Simulation summary

Within transition-state theory on rev-vdW-DF2//r2SCAN+rVV10, HfI4 adsorbed on a full inhibitor layer of butylphosphonic acid (bound by BuPO3H2 + OH* → PC4H10O3* + H2O; 3.4 per nm²), less one molecule per cell, on a-SiO₂ slab with 4.1 surface OH per nm² (lateral cell area 1.45 nm², under 10 Pa of gas) (remark: not checked against measurements; one patch of a glass that a learned potential made; the slab has a lower form; with estimated vibrations) is found to have a log10 of the fractional coverage of physisorbed or chemisorbed intact molecules in equilibrium with the gas at 250 °C, not counting reactions of 0.0.